Computed values

ZnGePAs (space group I212121, no. 24) by DFT-HSE06 -> calculated maximum gap around the Fermi energy 1.665 eV, calculated electronic gap between occupied and empty levels 1.665 eV
intermetallic YPd2ZnGa2 (space group P-3m1, no. 164), (11-20) surface, film 8.5 angstroms in thickness by DFT-r2SCAN -> mean nearest-neighbour distance 2.606 angstrom, extent of the slab's atomic coordinates along the surface normal 6.745 angstrom, closest atom–atom distance 2.460 angstrom
intermetallic Co3CuNi (space group Cm, no. 8) by DFT (LDA) -> density of states N(E) averaged over approximately EF ± 0.4 eV 1.098 states/eV per atom, spin polarization near EF -70.58 %, maximum site-projected spin moment 1.697 μB
LaRh2B2N (space group I4/mmm, no. 139), (100) surface, film 3.9 angstroms in thickness by r²SCAN+rVV10 -> electron affinity 3.94 eV